Computed values

orthorhombic HfTiSi₂O₈ (Pmmm, #47) by GLLB-SC (remark: doubtful) → electron effective mass 1.07 m0